DFT (r2SCAN) predicts that CoRuBe₆ intermetallic (space group P4/mmm) has a V/N of 8.8 Å³ per atom.
r2SCAN+rVV10 gives AuIrTeBr₂ (space group P2₁/m) a net magnetic moment μ of 0.00 μB/atom.
DFT (r2SCAN) gives strontium rhenium oxide (SrReO₃) (space group Pnma) a maximum altermagnetic spin splitting of 0.08 eV, a mean altermagnetic spin-splitting energy ⟨ΔE⟩ of 0.007 eV and an E(lowest non-altermagnetic order) − E(lowest altermagnetic order) of 79.2 meV per magnetic atom.
DFT (PBE) predicts that ScTaIr4Pt2 (space group P4/mmm) has an E_f of -0.74 eV/atom.
DFT (r2SCAN) predicts that potassium cadmium bromide (KCdBr₃) (space group R3c) has a net magnetic moment μ of 0.00 μB/atom.
DFT (PBE) gives cubic Laves phase PuPt₂ an E_f of -0.84 eV/atom. In experiments on it, the formation enthalpy is -190 kJ/mol (298 K, Knudsen effusion mass spectrometry).
DFT (r2SCAN) predicts that Hf₈Fe₁₁Co₄Zn intermetallic (space group C2/m) has a V/N of 14.4 Å³ per atom.
DFT (PBEsol) gives chromium manganese boride (Cr₂MnB₄) (space group Immm) a V/N of 7.8 Å³ per atom.